{"formula": "Si(001)-2×1 with all other surface sites capped by H", "case": "band of the Si-Si stretch of SiH3 bonded to Si (mixed with the motion of the slab's own bonds; one mode per cell) at the reacting site after the step SiH3Cl(g) → SiH3* + Cl* (at the two atoms of one dimer (bare Si and bare Si)), cell covering 2.4 square nanometres", "xc": "rev-vdW-DF2", "remark": "not checked against measurements; the product may have lower forms", "surface-normal component of the infrared intensity per cell [km/mol]": 0.0}
{"formula": "amorphous InGaZnO4 with a surface OH density of 6.9 nm⁻²", "case": "band of the Ga-O stretch of OH bonded to Ga and Ti (one mode per cell) at the reacting site after the step O-H* + TiCl4 → O-TiCl3* + HCl, cell covering 1.2 square nanometres", "xc": "r2SCAN+rVV10", "remark": "not checked against measurements; one small patch, and a learned potential made the glass; the product may have lower forms", "surface-normal component of the infrared intensity per cell [km/mol]": 8.3}
{"formula": "a-Si3N4 with NH2 and NH surface densities of 4.3 and 4.3 nm⁻²", "case": "band of the Si-N stretch of NH bonded to Hf and Si (one mode per cell) at the reacting site after the step N-H* + Hf(NMe2)4 → N-Hf(NMe2)3* + HNMe2, cell covering 1.2 square nanometres", "xc": "r2SCAN+rVV10", "remark": "not checked against measurements; one small patch, and a learned potential made the glass; the product may have lower forms", "surface-normal component of the infrared intensity per cell [km/mol]": 58}
{"formula": "clean monoclinic HfO2(-111) surface", "case": "band of the symmetric C-H stretch of CH3 bonded to Si (the higher in wavenumber of 2 such; one mode per cell) at the reacting site after the step SiMe2(NMe2)2 → SiMe2(NMe2)* + NMe2*, cell covering 1.3 square nanometres", "xc": "DFT-PBEsol", "remark": "not checked against measurements; the product may have lower forms; rough, from few k-points", "infrared band strength per cell, summed over the two in-plane axes [km/mol]": 2.1}
{"formula": "α-cristobalite SiO2(101) with 4.9 single silanols per nm²", "case": "band of the O-H stretch of weakly hydrogen-bonded OH bonded to Si (the higher in wavenumber of 2 such; 2 modes per cell) at the reacting site before the step O-H* + HfCp(NMe2)3 → O-Hf(C5H5)(NMe2)2* + HNMe2, 1.6 nm² cell", "xc": "DFT-PBEsol", "remark": "not checked against measurements", "surface-normal component of the infrared intensity per cell [km/mol]": 2.6}
{"formula": "bare Mo(110) surface", "case": "band of the C-O stretch of O bonded to C and two Mo (the higher in wavenumber of 2 such; one mode per cell) at the reacting site after the step CoCp(CO)2 → Co(C5H5)(CO)* + CO*, cell covering 1.1 square nanometres", "xc": "DFT-PBEsol", "remark": "not checked against measurements; the product may have lower forms", "surface-normal component of the infrared intensity per cell [km/mol]": 12}
{"formula": "AlN(10-10), with one NH2 on each top Al and one H on each top N", "case": "band of the rock of CH3 bonded to N (mixed with the rock of CH3 bonded to C; the higher in wavenumber of 2 such; 3 modes per cell) at the reacting site after the step N-H* + Hf(NEtMe)4 → N-Hf(NEtMe)3* + HNEtMe, 0.9 nm² cell", "xc": "r2SCAN+rVV10", "remark": "not checked against measurements; noisy force constants; the product may have lower forms", "surface-normal component of the infrared intensity per cell [km/mol]": 4.9}
{"formula": "bare W(110) surface", "case": "band of the skeletal bend at C bonded to three C and Ru (the 2nd highest in wavenumber of 3 such; 2 modes per cell) at the reacting site after the step Ru(dmbd)(CO)3 → Ru(dmbd)(CO)2* + CO* (dmbd = 2,3-dimethylbutadiene), cell covering 1.1 square nanometres", "xc": "DFT-PBEsol", "remark": "not checked against measurements; the product may have lower forms", "surface-normal component of the infrared intensity per cell [km/mol]": 0.7}
{"formula": "H/Si0.5Ge0.5(100)-(2×1) with two H per dimer (one on each atom)", "case": "band of the antisymmetric deformation of CH3 bonded to N (the lower in wavenumber of 2 such; 2 modes per cell) at the reacting site after the step Si-H* + Hf(NEtMe)4 → Si-Hf(NEtMe)3* + HNEtMe, cell covering 1.2 square nanometres", "xc": "rev-vdW-DF2", "remark": "not checked against measurements; one random arrangement of the alloy; the product may have lower forms", "surface-normal component of the infrared intensity per cell [km/mol]": 3.1}
{"formula": "otherwise H-covered Ge(110)", "case": "band of the antisymmetric B-H stretch of BH2 bonded to two Ge (one mode per cell) at the reacting site after the step B2H6(g) → BH3* + BH3(g) (at two bonded surface atoms (bare Ge and bare Ge)), 1.4 nm² cell", "xc": "rev-vdW-DF2", "remark": "not checked against measurements; the product may have lower forms", "surface-normal component of the infrared intensity per cell [km/mol]": 2.6}
{"formula": "GaN(10-10) passivated with one NH2 group on every outermost Ga and one H atom on every outermost N", "case": "band of the scissor of NH2 bonded to Ga (one mode per cell) at the reacting site after the step N-H* + SiMe3(NMe2) → N-SiMe3* + HNMe2, cell covering 1.0 square nanometres", "xc": "r2SCAN+rVV10", "remark": "not checked against measurements; the product may have lower forms", "surface-normal component of the infrared intensity per cell [km/mol]": 3.0}
{"formula": "bare Rh(111)", "case": "band of the antisymmetric deformation of CH3 bonded to N (the higher in wavenumber of 2 such; 2 modes per cell) at the reacting site after the step SiMe3(NMe2) → SiMe3* + NMe2*, 1.0 nm² cell", "xc": "rev-vdW-DF2", "remark": "not checked against measurements; the product may have lower forms", "surface-normal component of the infrared intensity per cell [km/mol]": 1.5}
{"formula": "hydroxylated α-Al2O3(0001) slab bearing 15.3 bridging OH per square nanometer of surface", "case": "band of the O-H stretch of hydrogen-bonded OH bonded to two Al and Hf (the lower in wavenumber of 2 such; one mode per cell) at the reacting site after the step O-H* + Hf(OMe)4 → O-Hf(OMe)3* + MeOH, cell covering 1.4 square nanometres", "xc": "DFT-PBEsol", "remark": "not checked against measurements; the product may have lower forms; rough, from few k-points", "infrared band strength per cell, summed over the two in-plane axes [km/mol]": 270}
{"formula": "bare Ir(111)", "case": "band of the twist of CH2 bonded to C and Ir (mixed with the wag of CH2 bonded to C and Ir; wag of CH2 bonded to two C; one mode per cell) at the reacting site after the step Ru(EtCp)2 → C14H17Ru* + H* (Ru(EtCp)2 dissociates at a C-H bond of an ethyl's CH3), 1.0 nm² cell", "xc": "r2SCAN+rVV10", "remark": "not checked against measurements; the product may have lower forms", "surface-normal component of the infrared intensity per cell [km/mol]": 0.4}
{"formula": "bare GaAs(110) surface with no adsorbates", "case": "band of the antisymmetric C-H stretch of CH3 bonded to N (the higher in wavenumber of 2 such; 2 modes per cell) at the reacting site after the step SiMe3(NMe2) → SiMe3* + NMe2*, cell covering 1.4 square nanometres", "xc": "DFT-PBEsol", "remark": "not checked against measurements; the product may have lower forms; rough, from few k-points", "infrared band strength per cell, summed over the two in-plane axes [km/mol]": 46}
{"formula": "H2S-covered zinc-blende ZnS(110) (one molecule per topmost Zn, degree of dissociation into SH and H equal to 1/3)", "case": "band of the S-H stretch of hydrogen-bonded SH2 bonded to Zn (the lower in wavenumber of 2 such; one mode per cell) at the reacting site before the step S-H* + MoO2Cl2 → S-MoO2Cl* + HCl, cell covering 1.2 square nanometres", "xc": "DFT-PBEsol", "remark": "not checked against measurements", "surface-normal component of the infrared intensity per cell [km/mol]": 53}